Calculated properties

- Be2PN3 (Cmc21), neutral Be vacancy, under beryllium-rich conditions: r²SCAN defect formation energy 6.96 eV
- PtIn8(PF6)7F6 (P1), (01-1) face: r²SCAN (remark: perhaps lowered by a distortion) surface energy 0.14 J/m²
- CaNb3O6 (Immm): r²SCAN energy of formation -2.88 eV per atom
- Pb3GeO5 (P21), (101) surface: r2SCAN+rVV10 surface energy 0.48 J/m²